DFT results

According to MACE-MPA-0 (machine-learned potential), tetragonal intermetallic WCr4 [I4/m, #87] has a formation energy from the elements of 0.07 eV atom⁻¹.

At the PBEsol level, the (100) face of PbFCl-type NdSeF (4.0 Å film) shows an average nearest-neighbor distance ⟨dNN⟩ of 2.553 angstrom, a slab thickness between the outermost nuclei of 3.177 angstrom and a shortest interatomic distance of 2.420 angstrom.

According to PBEsol, the (001) surface of CsTiTe2 [C2/c] (8.8 Å film) has a net spin moment of 0.25 μ_B/atom.

According to HSE06, a neutral vacancy on the Rb sublattice in monoclinic Rb2TeN2 [C2/c, #15] (30-atom cell) has a calculated maximum gap around the Fermi energy of 2.484 eV, a calculated ε(lowest unoccupied) − ε(highest occupied) of 0.000 eV, a net spin magnetisation per cell of 1 Bohr magnetons and a largest atomic spin magnetic moment of 0.275 Bohr magnetons.

According to rVV10, a two-dimensional crystal of monoclinic Pt3SnS4Se4 [Cm, #8] (2 layers) (remark: doubtful) has a conduction band minimum below the vacuum level of 5.15 eV.

According to r2SCAN, a neutral Mg-on-Bi antisite in Mg2Pd4AuBi [R-3m] (32-atom cell) has a density of states within about 0.4 eV of the Fermi energy of 0.388 states/eV per atom.

At the optB88-vdW level, the (110) surface of HfZrRuRh [F-43m] (9.1 Å film) shows a work function φ of 4.47 eV.

At the PBEsol level, the (100) face of orthorhombic ordered PtGe0.5Sn0.5 [Pmmn, #59] (7.9 Å film) shows a work function φ of 4.69 eV.

According to HSE03, rhombohedral ordered Cd0.25Hg0.75Te [R3m, #160] has a calculated ε(lowest unoccupied) − ε(highest occupied) of 0.000 eV.

According to BEEF-vdW, Sc2Ni3Ge2 [Cm] has a volume of 15.2 Å3/atom.

At the HSE06 level, Cd substituting for Au in YbAu4 [C2/m] (1 in 24) shows a density of states within about 0.4 eV of the Fermi energy of 0.376 states/eV per atom.

According to HSEsol, rhombohedral intermetallic Pt3Cu4 [R3, #146] has a density of states within about 0.4 eV of the Fermi energy of 0.431 states/eV per atom.

At the PBEsol level, the (10-10) face of hexagonal barium thallium antimonide BaTlSb [P6_3mc, #186] (8.4 Å film) shows a γ_surf of 0.68 J/m2.

At the evGW0@r2SCAN level, Re incorporated on the Si sublattice in chalcopyrite magnesium silicon diphosphide (1 in 8) (remark: doubtful) shows a calculated maximum gap around the Fermi energy of 0.761 eV. In the lab, undoped MgSiP2 (chalcopyrite, I-42d) shows a band gap of 2.03 eV (298 K, pseudodirect, E perpendicular to c, photoconductivity).

According to HISS, the (10-10) face of trigonal intermetallic Sc3Ir2Co [P-3m1, #164] (3.9 Å film) (remark: doubtful) has a work function φ of 2.45 eV.

According to LDA, neutral H at an interstitial site in triclinic sodium orthotitanate [P-1, #2] (36-atom cell) has a calculated maximum gap around the Fermi energy of 3.191 eV and a calculated ε(lowest unoccupied) − ε(highest occupied) of 0.000 eV.